Calculated properties

Compound & Space group & Functional & Result \\
\hline
trigonal Rb3BaZn2F9 & P-3m1, trigonal & r²SCAN & cell volume per atom 17.1 A^3/atom \\
trigonal Cd3Te2S & P3m1, trigonal & r²SCAN+rVV10 & electron effective mass in the ab plane 0.12 mₑ; electron mass parallel to the c-axis 0.12 mₑ \\
LaAuGa4 & P21/m & r²SCAN & intraband plasma frequency 4.47 eV; rms Fermi velocity ⟨v_F²⟩^(1/2) 6.58 ×10⁵ m/s; ρ0 × λ 17.9 ×10⁻¹⁶ Ω m²; ωp,min 4.15 eV; Drude plasma energy (maximum over directions) 4.65 eV; ρλ along the most favorable axis 16.7 ×10⁻¹⁶ Ω m² \\
tetragonal La4FeZn3 & P4/mmm, tetragonal & r²SCAN & electron occupation of the 3d subshell per zinc atom 9.9; Zn 3d-band center vs. EF (occupied states) -7.21 eV \\